When an O atom (in Cl2OP; bonded to P, and to Cu of the surface) of reacted POCl3 (split into Cl2OP (on Cu) and Cl (on Cu)) on adsorbate-free Cu (111) facet (coverage 1.14 per nm²) is calculated with PBEsol ΔSCF on r2SCAN+rVV10 geometries (remark: not checked against measurements; other products may be lower), the O 1s binding energy shift relative to O bonded to P in gas-phase POCl3 (work function of the adsorbate-free surface added) is -2.61 eV.
We ran HSE06 on substitutional aluminum on the tin site (Al_Sn) in cassiterite (SnO2) (charge 0, spin 1/2, about C2v symmetry, nucleus: O with 1 Al at 1.95 Å and 2 Sn at 2.06 to 2.07 Å, 2.74 Å from the atom with the most spin, mean of 4 alike) and found that its isotropic ¹⁷O hyperfine constant A_iso is -3.21 MHz, its ¹⁷O dipolar hyperfine coupling T (A∥ = a_iso + 2T) is -4.79 MHz, its e²qQ/h for ¹⁷O is 5.55 MHz, its nuclear quadrupole coupling asymmetry η is 0.34, its net spin within the atom's Voronoi cell is 0.025 electrons and its integrated s spin density inside the atomic PAW sphere is 0.001 electrons.
When the gas-phase dissociative electron attachment e⁻ + Ge(allyl)Me3 → GeMe3⁻ + allyl is calculated with PBE0-D3(BJ)//ωB97X-D3(BJ) (remark: not checked against measurements), the thermochemical threshold at 0 K is 1.56 eV.
We ran r2SCAN+rVV10 on polar orthorhombic (Pca21) ZrO2 ((101) film at +1% biaxial strain, single domain, axis 1 the long one and 3 along the polarization as counted from fluorite) (remark: not checked against measurements) and found that its 33 component of the piezoelectric stress tensor e is -1.60 C/m², its 31 component of the piezoelectric stress tensor e is -1.94 C/m², its 32 component of the piezoelectric stress tensor e is -1.83 C/m², its 15 component of the piezoelectric stress tensor e is -0.28 C/m² and its 24 component of the piezoelectric stress tensor e is 0.76 C/m².
We ran DD-r2SCAN on substitutional nickel on the silicon site (Ni_Si) in zinc-blende Si0.5Ge0.5 (an ordered alloy, net spin 2 μB at charge 0 and 1 μB at charge -1) (remark: the same atoms are lower as another defect; the spin is unsure) and found that its (0/−1) acceptor level above the valence band is 0.45 eV and its (0/−1) acceptor level below the conduction band is 0.64 eV.
When an O atom (bonded to 1 In and 2 Ga; to 1 In, 2 Ga and 1 Zn without the defect; 2.70 Å from the defect) at interstitial H (charge +1; as a hydroxyl; nearest metals Ga at 2.3 Å, Ga at 2.6 Å, In at 2.7 Å, Ga at 2.9 Å and Ga at 3.1 Å) in InGaZnO4 (amorphous, low density, 4.75 g/cm³) is calculated with r²SCAN (remark: not checked against measurements; a learned potential made the glass; includes a lasting rearrangement of the glass; without the cell's charged background, about 0.2 eV higher per unit of positive charge; with the core hole its sign may differ), the initial-state contribution to the O 1s binding energy shift from the average over O atoms in the defect-free film is 0.30 eV and the initial-state contribution to the O 1s binding energy shift, referenced to the same atom with no defect present is 0.36 eV.
We ran r2SCAN-D4//ωB97X-D3(BJ) on gaseous P(OMe)2 (name: dimethoxophosphorus) (remark: not checked against measurements) and found that its vertical ionization potential is 7.67 eV, its AIE is 6.56 eV, its vertical electron affinity (VEA) is 0.20 eV, its electron affinity (adiabatic) is 0.47 eV and its first VDE of the corresponding monoanion is 0.67 eV.
When H2_ads on ruthenium (10-15) is calculated with rev-vdW-DF2 (remark: this method missed its lab check on binding energies), the ΔG of adsorption at 200 °C and a pressure of 10 Pa, harmonic adsorbate model is 0.30 eV, the ΔG of adsorption at 300 °C and a pressure of 10 Pa, harmonic adsorbate model is 0.48 eV and the ΔG of adsorption at 400 °C and a pressure of 10 Pa, harmonic adsorbate model is 0.67 eV.
We ran r²SCAN on polar orthorhombic (Pca21) ZrO2 with Mg on 3.12% of the cation sites and compensating vacancies on 1.56% of the O sites (clamped to the polar phase's (001) plane at +2% biaxial strain, in its own lowest orientation, one quasi-random Zr31MgO63 cell) (remark: not checked against measurements) and found that its total energy relative to the ferroelectric orthorhombic (Pca2_1) film is -13.3 meV per formula unit.
We ran ωB97M-V/C-PCM//B3LYP-D4 on Br2 + Si(OH)(SiH3)3 → SiBr(OH)(SiH3)2 + SiH3Br (in water) (undissociated molecules at 1 mol/L in pure water, no explicit solvent) (remark: checked against only a few measurements) and found that its Gibbs free energy of reaction at 25 °C is -292.7 kJ mol⁻¹.
We ran ωB97M(2)//PBE0-D3(BJ) on the gas-phase reaction Mn(SiH3)(CO)5 → Mn(CO)5 + SiH3 (remark: not checked against measurements) and found that its bond strength as the dissociation enthalpy at T = 298 K is 288.6 kJ mol⁻¹.
We ran r2SCAN + SOC on ScCu2 [#139] (remark: not checked against measurements) and found that its total Fermi surface area, summed over both spins is 21.9 Å⁻², its average carrier speed at the Fermi level is 6.30 ×10⁵ m/s and its DOS at EF is 0.367 states/(eV atom).
We ran rev-vdW-DF2//r2SCAN+rVV10 on the etch step (*CH2)2(*O)SiF + H(g) → (*CH2)(*O)SiHF + *CH2• (H• breaking the Si-C back bond, from the Si side; CH2 in place of two of the site's O neighbours) on α-cristobalite SiO2(101) with 4.9 single silanols per nm² (1.63 nm² cell) (remark: r2SCAN+rVV10 missed its lab check on barriers; semilocal DFT tends to lower or remove radicals' barriers) and found that its reaction barrier with respect to the adsorbed reactant is 0.52 eV, its transition-state energy vs. reactants at infinite separation is 0.46 eV, its reverse activation barrier, Ea,rev is 0.33 eV and its effective activation energy Ea,eff (largest uphill climb from any state to a later one) is 0.52 eV.
We ran CCSD(T) with measured sublimation enthalpies and rev-vdW-DF2's formation energy of the solid on the reaction MoH2Cp2(g) + 4 SiH3Cl(g) → MoSi2(s) + CpH(g) + 2 SiCl2(g) + 5/2 C2H2(g) + 13/2 H2(g) and found that its 298 K reaction enthalpy is 5.45 eV.
We ran r2SCAN+rVV10 on SiH3(NMe2) adsorbed on a free monolayer of WS2 (coverage 0.72 per nm², intact) (remark: not checked against measurements) and found that its binding energy to the surface (negative if bound) is -0.45 eV.
When a freestanding 3.07 nm thick membrane with (111) surface orientation, made of Al3Sc [#221] (13 atomic layers, with 3.5 N atoms/nm² adsorbed in an ordered layer on the top face, 300 K, current along [10-1], by projection on atomic spheres) is calculated with r²SCAN, the ballistic conductance fraction on the N adatoms is 1.2 %, the relative contribution of atomic layer 1 from the top (aluminum and scandium) to the ballistic conductance is 5.4 %, the relative contribution of atomic layer 2 from the top (aluminum and scandium) to the ballistic conductance is 7.3 %, the relative contribution of atomic layer 3 from the top (aluminum and scandium) to the ballistic conductance is 7.0 %, the relative contribution of atomic layer 4 from the top (aluminum and scandium) to the ballistic conductance is 7.1 % and the relative contribution of atomic layer 5 from the top (aluminum and scandium) to the ballistic conductance is 8.4 %.
We ran PBE0-D3(BJ)//ωB97X-D3(BJ) on dissociative electron attachment to gas-phase ZrCl3(OCH2CF3) forming OCH2CF3⁻ and ZrCl3 (remark: not checked against measurements) and found that its thermochemical threshold at 0 K is 2.50 eV.
When C [Fd-3m] (in biaxial tension in (111), equal strains in the plane, free along its normal) is calculated with r²SCAN, the C–C distance for the most elongated neighbor pair under 0% biaxial strain is 1.541 angstrom, the C–C distance for the most elongated neighbor pair under 0.8% biaxial strain is 1.552 angstrom, the C–C distance for the most elongated neighbor pair under 2% biaxial strain is 1.568 angstrom, the C–C distance for the most elongated neighbor pair under 4% biaxial strain is 1.595 angstrom, the C–C distance for the most elongated neighbor pair under 6% biaxial strain is 1.623 angstrom and the C–C distance for the most elongated neighbor pair under 8% biaxial strain is 1.651 angstrom.
We ran harmonic transition-state theory on RPBE//rev-vdW-DF2 on the surface reaction Al(N(CH3)2)2(ads) + NiCl2(ads) → Al(N(CH3)2)2Cl(ads) + NiCl(ads) on Al/Ni-terminated NiAl(110) (remark: a lower minimum lies just before the saddle) and found that its common logarithm of the rate constant of the forward reaction in s⁻¹ per site, at 200 °C and unit coverages is 13.0, its common logarithm of the rate constant of the forward reaction in s⁻¹ per site, at 300 °C and unit coverages is 13.1 and its common logarithm of the rate constant of the forward reaction in s⁻¹ per site, at 400 °C and unit coverages is 12.9.
We ran optB88-vdW//rev-vdW-DF2 on SiH3Br(ads) → SiH2Br(ads) + H(ads) on the Mo(111) surface (remark: the same calculation in rev-vdW-DF2 missed its lab check; it probably has a faster way to split) and found that its forward activation barrier from the adsorbed reactant is 0.02 eV and its energy of the activated complex relative to the reactant in the gas phase is -1.98 eV.
We ran r2SCAN on HSE06 geometries on substitutional gold neighboring hydrogen at an interstitial site (Au_Si–H_i) in diamond cubic Si (charge +1, spin 1/2, about C1 symmetry, nucleus: H with 1 Si at 1.65 Å and 1 Au at 1.73 Å, part of the defect, 2.83 Å from the atom with the most spin) and found that its isotropic ¹H HFCC a_iso is -15.3 MHz, its axial component b of the ¹H hyperfine tensor (with A∥ = a + 2b) is 2.38 MHz and its net spin within the atom's Voronoi cell is 0.024 electrons.
We ran PBE0-D3(BJ)/SMD//B3LYP-D4 with 12 explicit outer waters on the aqueous half-reaction [RuOF4(H2O)] + 2 e⁻ ⇌ [RuF4(OH)2]²⁻ (remark: the method's mean absolute error on like measurements is 0.19 V; spin-contaminated) and found that its E⁰ vs. standard hydrogen electrode is 1.80 V.
We ran r2SCAN+rVV10 on β-Si3N4(0001) with 6.0 NH2 per nm² and 6.0 NH per nm², after exchanging 0.7 NH2 per nm² for Br (1.50 nm² cell) and found that its nbb,broken per simulation cell is 0.0.
When V_O defect in the interface region of a-HfO2 on a-InGaZnO4 (2.0 Å into the amorphous InGaZnO4 from interface 2, total charge 0, reaction: the O vacancy + H2 → 2 H on its cations) is calculated with r2SCAN+rVV10 (remark: one path at one site in one model; not checked against measurements), the initial-state energy relative to the isolated neutral site and gas-phase H2 is 0.50 eV, the energy at the top of the minimum-energy path relative to the unreacted neutral site and isolated H2 is 1.30 eV and the EFS relative to neutral site + H2(g) is 0.21 eV.